We ran DFT (r2SCAN) on IrMoO5 in Amm2 (+1.6% biaxial strain in the (001) plane) and found that its calculated E_gap is 0.00 eV.

When trigonal Ge₇C in P3m1, trigonal (biaxially strained by -1.6% in the (0001) plane) is calculated with GFN1-xTB (tight binding), the calculated E_gap is 0.00 eV.

When orthorhombic PdZnO₂ in Pmna, orthorhombic (biaxially strained by -1% in the (010) plane) is calculated with HSE06@PBE, the calculated E_gap is 2.69 eV.

Measurements on GaN (hexagonal, P63mc) find a band gap of 3.44 eV (298 K). When B1 GaN is calculated with DFT-PBEsol, the calculated E_gap is 0.52 eV.

We ran DFT-PBEsol on AlBSb2 in P-3m1 and found that its calculated E_gap is 0.00 eV.

In experiments on KF (Fm-3m), the band gap is 11.0 eV (rock-salt, approximate). We ran HSE06@PBE on KF in Fm-3m and found that its calculated E_gap is 8.39 eV.

We ran hybrid DFT (HSE06) on monoclinic TiLi₂O₃ in C2/c, monoclinic and found that its calculated E_gap is 3.94 eV.

In experiments on Al2O3 (R-3c), the band gap is 8.8 eV (α (sapphire)). We ran DFT (LDA) on α-Al₂O₃ and found that its calculated E_gap is 6.39 eV.